According to r2SCAN ΔSCF, amorphous Ga-Zn oxide (Ga:Zn = 1:5) (defect-free) (remark: such values missed their lab check; a learned potential made the glass) has a change in the mean binding-energy difference O 1s less Ga 2p (relative to crystalline β-Ga2O3, mean over 7 quenched samples) of -0.18 eV, a change in the mean binding-energy difference O 1s less Ga 2p (relative to crystalline β-Ga2O3, lowest of 7 quenched samples) of -0.28 eV, a change in the mean binding-energy difference O 1s less Ga 2p (relative to crystalline β-Ga2O3, highest of 7 quenched samples) of -0.06 eV, a scatter (1σ) of the change in the mean binding-energy difference O 1s less Ga 2p (over 7 quenched samples) of 0.07 eV, a change in the mean binding-energy difference O 1s less Zn 2p (relative to crystalline ZnO, mean over 7 quenched samples) of -0.30 eV and a change in the mean binding-energy difference O 1s less Zn 2p (relative to crystalline ZnO, lowest of 7 quenched samples) of -0.42 eV.